Lu2Si2O7 in P21/m by r2SCAN meta-GGA → mean distance from the Lu site to its 7 nearest neighbours 2.302 Å
La3LuO6 in Cm by DFT (PBE) → mean distance from the Lu site to its 7 nearest neighbours 2.463 Å
Lu2GeSiO7 in Pm, monoclinic by DFT (PBE) → mean distance from the Lu site to its 7 nearest neighbours 2.308 Å
LuScO3 in P2/m, monoclinic by DFT (PBE) → mean distance from the Lu site to its 7 nearest neighbours 2.296 Å